Simulation summary

NbWS$_{3}$Te in P3m1, #156, neutral tungsten vacancy, vs. pure elements, 24 atoms/cell
functional: PBE+D3(BJ)
defect formation energy: 6.04 eV

Cd3ZnS4 in P3m1, neutral Cd vacancy (site 1 of 3), 32-atom cell, from the pure elements
functional: DFT-PBEsol
defect formation energy: 3.85 eV

In$_{2}$PAs in R3m, #160, neutral indium vacancy (next to 1 As and 3 P), vs. pure elements, 28 atoms/cell
functional: DFT (LDA)
remark: doubtful: it includes the strain energy of another functional's geometry
defect formation energy: 4.49 eV

TaWSe4 in P-6m2, neutral Ta vacancy, 24-atom cell, from the pure elements
functional: PET-OMAD-S (machine-learned potential)
remark: doubtful: it includes the strain energy of another functional's geometry
defect formation energy: 4.30 eV

MgZn5S6 in Cm, neutral S vacancy (site 4 of 6), 36-atom cell, from the pure elements
functional: DFT (r2SCAN)
defect formation energy: 4.18 eV

Au$_{2}$Bi in Fd$\bar{3}$m, #227, neutral gold vacancy, supercell size: 24 atoms, chemical potential limit: Bi-rich
functional: DFT-PBEsol
remark: doubtful
defect formation energy: 0.74 eV

Pt$_{8}$GeSi$_{3}$ in C2/m, #12, neutral germanium on the platinum site (next to 2 Ge, 6 Pt and 2 Si), vs. pure elements, 24 atoms/cell
functional: PET-OMat-S (machine-learned potential)
defect formation energy: 2.07 eV

Si5C3Ge2 in Cm, neutral Si-on-C antisite (site 1 of 3), 30-atom cell, from the pure elements
functional: DFT-PBE
defect formation energy: 1.45 eV

W3S5Se, neutral W vacancy (next to 5 S and 1 Se) in a sheet, 27-atom cell, from the pure elements
functional: DFT-PBEsol
defect formation energy: 6.77 eV

MnZnAl4Te8 in P1, neutral Li interstitial, 28-atom cell, from the pure elements
functional: DFT (LDA)
remark: doubtful: it includes the strain energy of another functional's geometry
defect formation energy: -0.86 eV

c-In$_{2}$O$_{3}$, neutral interstitial hydrogen, supercell size: 40 atoms, chemical potential limit: O-rich
functional: MACE-MPA-0+D3(BJ) (machine-learned potential)
defect formation energy: -0.10 eV

InGa$_{3}$P$_{3}$As in P3m1, #156, neutral phosphorus vacancy (next to 1 Ga and 3 In), vs. pure elements, 32 atoms/cell
functional: DFT-PBEsol
defect formation energy: 2.05 eV

In$_{3}$GaSbP$_{3}$ in R3m, #160, neutral gallium vacancy, vs. pure elements, 32 atoms/cell
functional: r²SCAN+rVV10+SOC
remark: doubtful: it includes the strain energy of another functional's geometry
defect formation energy: 2.86 eV

Pt$_{3}$PdSi$_{4}$ in Pm, #6, neutral platinum vacancy (site 1 of 3), vs. pure elements, 32 atoms/cell
functional: WC
remark: doubtful: it includes the strain energy of another functional's geometry
defect formation energy: 1.86 eV

IrCuAl$_{4}$ in I422, #97, neutral copper vacancy, vs. pure elements, 24 atoms/cell
functional: PBE+SOC
defect formation energy: 1.01 eV

In$_{2}$SbAs in P$\bar{4}$m2, #115, neutral arsenic vacancy, vs. pure elements, 32 atoms/cell
functional: DFT (LDA)
remark: doubtful: it includes the strain energy of another functional's geometry
defect formation energy: 2.55 eV

InGa$_{5}$As$_{2}$Sb$_{4}$ in P1, #1, neutral native antimony interstitial, vs. pure elements, 24 atoms/cell
functional: DFT-PBEsol
remark: doubtful: it includes the strain energy of another functional's geometry
defect formation energy: 2.04 eV

LiIO3 in P3, neutral F interstitial, 30-atom cell, from the pure elements
functional: TPSS
remark: doubtful: it includes the strain energy of another functional's geometry
defect formation energy: 0.58 eV

ScInO3 in R-3, neutral Sc vacancy, 40-atom cell, from the pure elements
functional: AM05
remark: doubtful: it includes the strain energy of another functional's geometry
defect formation energy: 13.55 eV

Sn$_{2}$GeSi$_{3}$N$_{8}$ in Pm, #6, neutral tin vacancy (site 2 of 2), vs. pure elements, 28 atoms/cell
functional: AM05
remark: doubtful: it includes the strain energy of another functional's geometry
defect formation energy: 8.08 eV

CrO3 in Ama2, neutral Cr vacancy, 32-atom cell, O-rich
functional: DFT (LDA)
remark: doubtful: it includes the strain energy of another functional's geometry
defect formation energy: 2.57 eV

B19 TiPt, neutral titanium vacancy, supercell size: 32 atoms, chemical potential limit: Ti-rich
functional: DFT (r2SCAN)
defect formation energy: 2.27 eV

2H-MoTe$_{2}$ in P6$_{3}$/mmc, #194, neutral tellurium vacancy, supercell size: 24 atoms, chemical potential limit: Mo-rich
functional: rev-vdW-DF2
defect formation energy: 2.50 eV

YNi$_{2}$Ge$_{2}$ in I4/mmm, #139, neutral yttrium vacancy, vs. pure elements, 25 atoms/cell
functional: DFT-PBE
defect formation energy: 4.13 eV

Mg$_{2}$CdZnO$_{4}$ in P4/mmm, #123, neutral oxygen vacancy (next to 2 Cd and 4 Mg), vs. pure elements, 32 atoms/cell
functional: DFT-PBEsol
defect formation energy: 4.05 eV

In$_{2}$GaPAs$_{2}$ in P3m1, #156, neutral phosphorus on the gallium site, vs. pure elements, 24 atoms/cell
functional: DFT-PBE
remark: doubtful
defect formation energy: 1.82 eV

AlAs, neutral aluminum vacancy, supercell size: 32 atoms, chemical potential limit: Al-rich
functional: MACE-MPA-0+D3(BJ) (machine-learned potential)
defect formation energy: 3.51 eV

ZrReSi in P31m, #157, neutral interstitial hydrogen, vs. pure elements, 27 atoms/cell
functional: PET-OMat-S (machine-learned potential)
defect formation energy: 0.29 eV

Hf2Ta3C5 in C2/m, neutral Hf vacancy, 30-atom cell, from the pure elements
functional: DFT (r2SCAN)
defect formation energy: 7.58 eV

Ge$_{2}$SiC$_{3}$ in Cm, #8, neutral silicon on the carbon site (site 3 of 3), vs. pure elements, 36 atoms/cell
functional: DFT (LDA)
remark: doubtful: it includes the strain energy of another functional's geometry
defect formation energy: 0.32 eV

LaOI in P4/nmm, neutral O vacancy, 24-atom cell, from the pure elements
functional: DFT-PBEsol
defect formation energy: 6.60 eV

PdZnAl$_{4}$ in R$\bar{3}$m, #166, neutral palladium vacancy, vs. pure elements, 24 atoms/cell
functional: PET-OMAD-S (machine-learned potential)
defect formation energy: 3.03 eV